Within PBEsol, AgTl3P2Se2 (space group P-4m2) is found to have a formation energy of 0.0 eV atom⁻¹.
GaSSb₃Se₃Te₂ (space group Cm) was studied in PET-OMAD-S+D3(BJ) (machine-learned potential), where its incompressibility equals 22 GPa.
ordered Mg₀.₅Cd₀.₅O (space group R3̄m) was studied in mBJ, where its calculated electronic band gap equals 3.1 eV.
HSbS2 (space group C2/m) (+1.6% biaxial strain in the (010) plane) was studied in HSE06+D3(BJ), where its calculated Eg^dir equals 2.183 eV, its ΔE vs. the undeformed cell equals 1.590 meV per atom and its ⟨σ∥⟩ (tension positive) equals 0.747 GPa.